DFT results

Within PBEsol on HSE06 geometries, the vacancy-H pair (Va(Si)–H(i)) in elemental silicon (Si) (charge 0, spin 1/2, about Cs symmetry, nucleus: Si with 3 Si at 2.35 to 2.49 Å, 3.72 Å from the atom with the most spin, mean of 2 alike) (remark: the isotropic part lacks core polarization) is found to have a ²⁹Si isotropic hf coupling (Axx + Ayy + Azz)/3 of -32.0 MHz and a ²⁹Si anisotropic HFCC A_aniso (A∥ = A_iso + 2A_aniso) of -2.15 MHz.